Crystal; Symmetry; Theory; DOS within ~0.2 eV of E_F [states/eV per atom]; ⟨v_F⟩ [10⁵ m/s]
Ti-Co-Cu-Al compound TiCoCuAl; Pmm2; SCAN; 0.703; 3.351